Computed values

Formula & Space group & Method & Remark & ΔE_mix vs. I4̄ ScAsS₄ and I4̄ AlAsS₄ [meV/atom] \\
\hline
ScAlAs₂S₈ & No. 81 & r2SCAN meta-GGA & doubtful: the cell and its end members may not have kept one structure & 9.620 \\